Simulation summary

At the DFT (PBEsol) level, As₅Ga₄In (R3m) shows a lowest optical phonon frequency at Γ (imaginary shown as negative) of 36.58 cm⁻¹, a lattice thermal conductivity (κ_xx + κ_yy + κ_zz)/3 at 300 K of 17.89 W m⁻¹ K⁻¹, an in-plane (⊥ c) lattice thermal conductivity at 300 K of 20.10 W m⁻¹ K⁻¹, a κ_L,c(300 K) of 13.45 W m⁻¹ K⁻¹ and an average lattice thermal conductivity of the isotopically pure crystal at 300 K of 18.08 W m⁻¹ K⁻¹.
According to SevenNet-l3i5 (machine-learned potential), AgB (I4/mmm) has a lowest optical phonon frequency at Γ (imaginary shown as negative) of -158.2 cm⁻¹.
At the PET-OMAD-S (machine-learned potential) level, Ag₂LaLi₄ (I4/mmm) shows a lowest optical phonon frequency at Γ (imaginary shown as negative) of 36.03 cm⁻¹.
According to DFT (PBEsol), Cd₂HgTe₆Zn₃ (P3m1) has a lowest optical phonon frequency at Γ (imaginary shown as negative) of 18.39 cm⁻¹.